Simulation summary

Hf2VAl (P4/mmm), on the lattice of Hf2VIn
functional: DFT (PBEsol)
reflectance (589 nm): 57.37 %
index of refraction n for 589 nm light: 4.551
extinction coefficient κ (λ = 589 nm): 3.449
index of refraction n for 193 nm light: 1.213
extinction coefficient κ (λ = 193 nm): 2.073